DFT results

[DFT (r2SCAN)] Ca4AlTi3Si4O19F (P-1): compression modulus = 137 GPa